InAlO3 [R3c]
functional: DD-r²SCANH
computed minimum vertical band gap: 5.375 eV

Al4 Co5 Cu1 [P4/mmm, No. 123]
functional: LDA
DOS within ~0.2 eV of EF: 0.734 states/eV per atom
spin polarization ratio near the Fermi energy: -34.59 %
max. atomic spin moment ms: 0.352 Bohr magnetons

Ba1 Se3 Y2 [P-3m1, No. 164], C2/m-ordered
functional: TM
DOS within ~0.4 eV of EF: 0.446 states/eV per atom

Cl7 K3 Si1 [P4/mbm, No. 127]
functional: PBEsol
computed Eg: 3.23 eV

Al6 As1 N5 [R3, No. 146]
functional: RPA@r²SCAN
E_f: -1.21 eV per atom

RuPt8 [I4/mmm]
functional: PBEsol
crystallographic density Dx: 20.68 g/cm^3
mean nearest-neighbor separation: 2.729 angstrom
lattice parameter a: 8.289 angstrom
c-axis length: 3.885 angstrom
average Pt-site bond length (12 nearest neighbors): 2.761 angstrom

NaScAs2O7 [C2]
functional: PBE0-1/3
computed minimum vertical band gap: 7.469 eV

C4 Si1 Ti1 W2 [P3m1, No. 156]
functional: PBEsol
volume: 12.1 Å3/atom

Bi2 Ge1 Te4 [R-3m, No. 166]
functional: r²SCAN+rVV10
computed minimum vertical band gap: 0.894 eV
lab value: band gap = 0.18 eV

Ag1 Au1 K2 P2 Rb2 [Pm, No. 6], +1.5% (010) biaxial strain, out-of-plane dimension fixed
functional: MACE-MPA-0 (machine-learned potential)
strain energy: 2.098 meV/atom
average in-plane stress (tensile positive): 0.713 GPa

PtSeO4 [Cmcm], at 5 GPa
functional: r²SCAN+rVV10
hole effective mass (harmonic mean over directions): 2.021 m₀

Ge1 Se2 [P41212, No. 92], strained +3% in shear between [100] and [001]
functional: SCAN
50th-percentile optical transition energy: 4.673 eV

Ti3IrPdIn3 [P-6]
functional: SevenNet-l3i5 (machine-learned potential)
remark: without LO-TO splitting
highest phonon wavenumber at q = 0 (without LO–TO splitting): 218 cm^-1

HfWCSi [R3m]
functional: r²SCAN
E_f: -0.32 eV per atom

Ag2 Se2 Si1 Te2 Zn1 [C2, No. 5], +2% uniaxial deformation along [100]
functional: rSCAN
computed Eg: 0.65 eV

pyrite-type MgSe2
functional: r²SCAN+D3(BJ)
lattice parameter a: 6.419 angstrom
crystallographic density Dx: 4.578 g/cm^3
mean nearest-neighbor separation: 2.482 angstrom
shortest Mg nearest-neighbor distance: 2.704 angstrom